{"formula": "4H-silicon carbide", "case": "point defect Br_C, 4H structure, h site of the C sublattice, defect charge +3, 1 × 10^20 defects per cm³, scattering by free carriers omitted", "xc": "PBEsol (partly with r²SCAN force constants) + T-matrix and Boltzmann transport", "remark": "the same calculation in r2SCAN missed its lab check on dopants that give free carriers; the defect's scattering is probably a little low; from a small supercell, whose images affect the defect strongly", "lattice thermal conductivity perpendicular to the c axis at room temperature [W/m-K]": 161, "κ_ph(300 K) along c [W/m-K]": 144}